| Compound | Symmetry | System | Method | Remark | Result |
|---|---|---|---|---|---|
| RhSi | Pnma, no. 62 | substitutional tin on the rhodium site | DFT-r2SCAN | - | Bader charge on Sn 0.54 e; Sn site moment, m(Sn) 0 μ_B; defect relaxation volume 11.4 Å³; d_min(Sn-Si) 2.61 Å; d_min(Sn-Rh) 2.75 Å |
| Sn atom dissolved interstitially in amorphous Cu50Zr50 | - | relaxed from the largest voids, site-averaged | DFT-r2SCAN | a learned potential made the glass | Bader effective charge of Sn at its stable site, positive for electron loss -1.06 e; Bader volume of Sn at rest 25.7 Å³; magnetic moment on Sn at its relaxed site 0 μ_B; separation of the tin atom from its closest neighbor in the relaxed state 2.64 Å |
| an extra Sn atom in amorphous SiOCN with 11% H | - | charge +1, mean over cells' lowest sites | DFT-r2SCAN | the glass is a bond-switching model | Bader charge of Sn 0.91 e; total magnetization 1 μ_B |
| ScAl | Pm-3m, no. 221 | tin diffusing by the vacancy mechanism, initial configuration Sn on Sc site plus V(Sc), ground-state pair has Sn shifted to the Al site | DFT-r2SCAN | - | Bader charge on Sn at the saddle point -1.73 e; magnetic moment of Sn at the transition state 0 μ_B; relaxation volume at the saddle point 0.9 Å³; shortest Sn-Sc interatomic distance at the saddle point 2.81 Å; shortest Sn-Al interatomic distance at the saddle point 2.86 Å |
| Mo3Al | Pm-3n, no. 223 | substitutional tin on the aluminum site | DFT-r2SCAN | - | Bader charge on Sn -0.34 e; Sn site moment, m(Sn) 0 μ_B; defect relaxation volume 5.9 Å³; d_min(Sn-Mo) 2.82 Å |